Calculated properties

zircon (ZrSiO4), F on the O site adjacent to P on the Si site, charge -1, spin 1/2, about C1 symmetry, nucleus: O with 1 Si at 1.62 Å and 2 Zr at 2.21 to 2.24 Å, 5.65 Å from the atom with the most spin / r²SCAN on HSE06 geometries (remark: this charge is never the stable one; in a test radical the isotropic part was over 25% off the all-electron value) / ¹⁷O Fermi contact term -8.61 MHz / A_dip(¹⁷O) (A∥ = A_iso + 2A_dip) -0.62 MHz
RhSi (space group Pnma, No. 62), interstitial Ta (Ta_i) diffusion, axes b < a < c / r2SCAN / net Bader charge of the Ta atom in the transition state 1.21 e / magnetic moment of Ta at the transition state 0 Bohr magnetons / relaxation volume ΔV_rel at the transition state 29.2 Å^3 / shortest Ta–Rh separation in the transition-state geometry 2.38 Å / shortest Ta–Si separation in the transition-state geometry 2.39 Å
surface-hydroxylated m-HfO2(-111) (2.3 OH_t and 2.3 OH_br per nm²), surface O atom (bonded to H and Hf, and to Al of the adsorbate; 0.3 Å above the adsorbate-free surface's top heavy atom) beside intact adsorbed AlMeCl2, coverage 0.76 per nm² / r²SCAN on r²SCAN+rVV10 geometries (remark: a bond of the surface opens) / ground-state q_Bader(O) -1.40 e / Bader charge of O with the core hole (hole charge included) -0.88 e
polar orthorhombic (Pca21) HfO2 with Ag on 6.25% of the cation sites and compensating vacancies on 4.69% of the O sites, stress-free, one quasi-random Hf30Ag2O61 cell, single domain, axis 1 the long one and 3 along the polarization as counted from fluorite / HSE06 (remark: not checked against measurements) / e33 -0.64 C m⁻² / e31 -0.12 C m⁻² / e32 -1.31 C m⁻² / e15 0.25 C m⁻² / e24 0.72 C m⁻²
interfacial diffusion of Zn at the Cu(111)/β-Si3N4(0001) coincidence interface, matched at 9:1 surface cells, rotated by 0°, Si3N4 strained by -0.3% and -0.3% / RPBE (remark: the same calculation in r2SCAN missed its lab check; an idealized interface; may depend on the cell's width) / activation energy in the easiest direction minus the bulk value -0.23 eV / activation energy in the easiest direction minus the bulk value, plus the segregation energy -0.34 eV
gas-phase abstraction Ta((CH3)3CN)(N(CH3)2)3 + OH → Ta(CH3C(CH2)(CH3)N)(N(CH3)2)3 + H2O / transition-state theory with Eckart tunneling on PBE0-D3(BJ)//ωB97X-D3(BJ) (remark: not checked against measurements; overstated, as the saddle lies below the reactants; the pair may be trapped as a complex) / log₁₀ of the second-order rate constant (cm³ molecule⁻¹ s⁻¹) in the infinite-pressure limit at 100 °C -10.3 / log₁₀ of the second-order rate constant (cm³ molecule⁻¹ s⁻¹) in the infinite-pressure limit at 200 °C -10.9 / log₁₀ of the second-order rate constant (cm³ molecule⁻¹ s⁻¹) in the infinite-pressure limit at 300 °C -11.2 / log₁₀ of the second-order rate constant (cm³ molecule⁻¹ s⁻¹) in the infinite-pressure limit at 400 °C -11.4
the aqueous cleavage of the Y-O bond of YF2(H2O)-OY(OH)2(H2O) (a cluster model of Y2O3) by H3PO4, 3 further explicit waters, etchant at 1 mol/L, a path on which the metal first binds the new group / ωB97M-V/SMD//B3LYP-D4 (remark: this method missed its lab check; includes the metal's uptake of water; the metal may hold too few waters; forms with a further bridge, which can be much lower, were left out) / electronic energy of the pre-reaction complex with respect to the separated reactants -218.5 kJ mol⁻¹ / electronic energy of the Y–O bond-forming first transition state with respect to the separated reactants -217.9 kJ mol⁻¹ / ΔE_elec(separated reactants → IM1, bond unbroken, new metal-bound group other than H2O) -254.6 kJ mol⁻¹ / ΔE‡_elec (separated reactants → TS2, Y–O bond formation) -243.3 kJ mol⁻¹ / ΔEel of INT2 vs. separated reactants (scissile bond intact, new non-aqua ligand on the metal) -262.4 kJ mol⁻¹ / electronic energy of the third saddle point (Y-O breaking) relative to the separated-reactant limit -225.8 kJ mol⁻¹
gas-phase reaction SnCp2 + H2O → SnCp(OH) + CpH / transition-state theory on ωB97M-V//PBE0-D3(BJ) (remark: not checked against measurements; the barrier from the reactants' complex may be much higher) / log10 k_eff (s⁻¹) per molecule at 100 Pa co-reactant pressure and 200 °C -3.5 / log10 k_eff (s⁻¹) per molecule at 100 Pa co-reactant pressure and 300 °C -2.5 / log10 k_eff (s⁻¹) per molecule at 100 Pa co-reactant pressure and 400 °C -1.9
clean, distorted cubic TaN(100) surface, C atom (bonded to 3 H and Al) of intact adsorbed AlMe2Cl, coverage 0.65 per nm² / RPBE ΔSCF on r²SCAN+rVV10 geometries (remark: its lab check passed, but had no case like this; the thin slab distorts; the surface is metastable, as it has a lower form; the slab is probably too thin, so it may be 0.4 eV off; the hole is probably overscreened in this small cell) / C 1s core-level binding energy relative to EF (calibrated against one experimental peak) 284.63 eV
fluorite PtAl2(110) with a flat, clean surface, 148 Å² surface cell / LAK + Boltzmann transport (remark: the same calculation in r2SCAN missed its lab check on pure metals) / 1 - p (0 for a specular surface) 0.356 / excess resistivity × film thickness per surface, thick-film limit, mean over current directions 5.18 μΩ cm nm / dρ/d(1/t) per surface in the thick-film limit, J ∥ [1-10] 4.17 μΩ cm nm / dρ/d(1/t) per surface in the thick-film limit, J ∥ [001] 6.18 μΩ cm nm / surface diffuseness 1 − p of the unrelaxed structure (0 = fully specular) 0.271 / dρ/d(1/t) per surface in the thick-film limit for specularity parameter p = 0 14.56 μΩ cm nm
a-SiO2 surface at a free OH coverage of 1.4 per nm², recoil ejection of Si from the surface, kick along the outward normal to the Si atom, which has 4 Si-O bonds to the surface and lies 1.27 Å below the highest atom, 1.45 nm² cell at 0 K, one trajectory after a recoil of 23.43 eV / r²SCAN molecular dynamics (remark: a learned potential made the glass) / potential energy change at 4.35 fs 3.07 eV / potential energy change at 9.1 fs 5.95 eV / potential energy change at 13.36 fs 8.67 eV / potential energy change at 19.13 fs 11.98 eV / potential energy change at 25.94 fs 15.08 eV / potential energy change at 32.88 fs 17.00 eV
bilayer of GaSe-type In2SeTe (Te-In-In-Se from the bottom) on GaSe-type In2SeTe (Se-In-In-Te from the bottom) sliding from AbbA BaaB to AbbA CbbC stacking, sites lettered from the bottom, anions in capitals / r²SCAN+rVV10 (remark: not checked against measurements) / peak interlayer shear stress (out of AbbA BaaB stacking) 289 MPa
corundum (Al2O3), Ni on the Al site, charge 0, spin 1/2, about C1 symmetry, nucleus: O with 3 Al at 1.88 to 2.00 Å and 1 Ni at 1.89 Å, 1.89 Å from the atom with the most spin / r²SCAN on HSE06 geometries (remark: in a test radical the isotropic part was over 25% off the all-electron value) / ¹⁷O Fermi contact term 1.75 MHz / A_dip(¹⁷O) (A∥ = A_iso + 2A_dip) 5.25 MHz
GaP, S on the P site adjacent to the Ga vacancy, charge 0, spin 1, about C3v symmetry, nucleus: S with 3 Ga at 2.35 Å, part of the defect, 3.81 Å from the atom with the most spin / HSE06 (remark: the isotropic part lacks core polarization) / ³³S Fermi contact hyperfine coupling -1.89 MHz / anisotropic ³³S hyperfine parameter b (A∥ = a + 2b) -0.04 MHz
antimonselite (Sb2Se3), N interstitial defect, in the growth that favours it most, with chemical potentials relative to the elements of -1.03 eV for N / r²SCAN+rVV10 with HSE06 band edges (remark: a lower state may be missing; not checked against measurements) / E_f(q = +3, EF = E_VBM) 2.20 eV / E_f(q = +2, EF = E_VBM) 2.67 eV / E_f(q = +1, EF = E_VBM) 3.08 eV / E_f(q = 0, EF = E_VBM) 3.50 eV / E_f(q = -1, EF = E_VBM) 3.67 eV / E_f(q = -2, EF = E_VBM) 5.29 eV
Ru(0001) with a (2×2) O adlayer at quarter-monolayer coverage in hcp hollows, band of the bend of CH bonded to two C and Ru (mixed with the C-C stretch of CH bonded to two C and Ru; the highest in wavenumber of 7 such; 2 modes per cell) at the reacting site after the step RuCp2 → Ru(C5H5)* + C5H5*, 1.0 nm² cell / rev-vdW-DF2 (remark: not checked against measurements; another conformer than in r2SCAN+rVV10; the product may have lower forms) / IR band intensity per simulation cell (electric field along the surface normal) 0.3 km/mol
amorphous In-Ga-Zn oxide (In:Ga:Zn = 2:1:1), O atom (bonded to 1 In, 1 Ga and 2 Zn; 2.96 Å from the defect) at an O vacancy holding one H (charge -1; as H on metal; the missing O was bonded to 3 In and 1 Zn; nearest metals In at 1.8 Å, In at 2.1 Å, Zn at 2.2 Å, In at 2.3 Å and Ga at 3.2 Å) / HSE06 on r²SCAN geometries (remark: such values missed their lab check; a learned potential made the glass; it may ionize in a larger cell; metals trap two of the electrons, and in HSE06 such forms are almost never as stable as charge +1) / C_Q(¹⁷O) -2.87 MHz
amorphous phase of In-Ga-Zn-O with 3:1:2 cation stoichiometry, Ga atom (bonded to 4 O; 3.94 Å from the defect) at an O vacancy holding one H (charge -1; as H on metal; the missing O was bonded to 3 In; nearest metals In at 1.9 Å, In at 2.2 Å, In at 2.2 Å, Zn at 3.5 Å and Zn at 3.5 Å) / HSE06 on r²SCAN geometries (remark: such values missed their lab check; a learned potential made the glass; it may ionize in a larger cell; metals trap two of the electrons, and in HSE06 such forms are almost never as stable as charge +1; includes a lasting rearrangement of the glass) / ⁷¹Ga C_Q 9.0 MHz
MgCp2 adsorbed on hydroxylated rutile SnO2(110), with 4.7 terminal OH and 4.7 bridging OH per nm², coverage 0.78 per nm², intact / r²SCAN+rVV10 (remark: not checked against measurements; partly dissociated, with a bond stretched by over 18%; the gap nearly closes, so it's sensitive to the cell and method; depends on the slab's thickness) / adsorption energy (negative if bound) -1.03 eV
pristine W(110), surface W atom (bonded to 10 W, and to Al of the adsorbate; level with the adsorbate-free surface's top heavy atom; W-W 2.65 to 3.27 Å, W-adsorbate Al 2.66 Å; one of 2 alike) beside the adsorbed product of the step AlCl3 → AlCl2* + Cl*, coverage 0.88 per nm² / r²SCAN ΔSCF on r²SCAN+rVV10 geometries (remark: its lab check passed, but had no case like this; the product may have lower forms) / W 4f7/2 core-level binding energy relative to EF (calibrated against one experimental peak) 30.87 eV / EB(W 4f7/2) − EB(substrate W 4f7/2) -0.52 eV / W 4f7/2 CLS in the initial-state approximation, relative to the substrate peak -0.41 eV / relaxation contribution to the W 4f7/2 chemical shift with respect to the substrate peak -0.11 eV
Pb2ZrTiO6 (space group R3m), interstitial Pd, with the pure elements as reservoirs / r²SCAN with HSE06 band edges (remark: a lower state may be missing; not checked against measurements) / formation energy with the Fermi level at midgap 2.33 eV / favored charge state for the Fermi level at the gap center 2 e
O-vacancy–H complex near the interface of HfO2 on SiO2 on Si(001) (model 2), 1.0 Å into the amorphous SiO2 from interface 1, the upper (001) face of Si against SiO2 / HSE06 (remark: one site in one model; this method missed its lab check) / one third of the trace of the 29Si hyperfine tensor A, atom with the most spin, charge state 0 -452.3 MHz
CHF3 on hydroxylated wurtzite ZnO(0001) (5.6 bridging OH/nm²), coverage 0.92 per nm², intact / r²SCAN+rVV10 (remark: the slab has an unscreened polarization field; a bond of the surface opens) / closest-contact distance between adsorbate H and surface O atoms not bonded to each other 2.00 Å / largest change in C-F bond length on adsorption 0.015 Å / largest change in C-H bond length on adsorption 0.007 Å
RuTi (space group Pm-3m, No. 221), Ir on the Ti site, rich limits set by the pure elements or spontaneous vacancies, ignoring other compounds / r2SCAN (remark: not checked against measurements) / solution energy of Ir under Ru-rich conditions, relative to bulk Ir 1.04 eV / solution energy of Ir under Ti-rich conditions, relative to bulk Ir 2.73 eV